DFT results

Q: What does vdW-DF-cx give for Mn₅NiS₈ in I4̄m2?
A: The density of states within about 0.4 eV of the Fermi level is 0.539 states/eV per atom, the spin polarisation near the Fermi level is -38.07 % and the largest spin moment on one atom is 3.302 μB.

Task: estimate the HSE result for the MnFe₅Co₂ (010) surface in Cmm2 (film thickness 3.9 Å).
Answer: net magnetic moment 2.7 μB per atom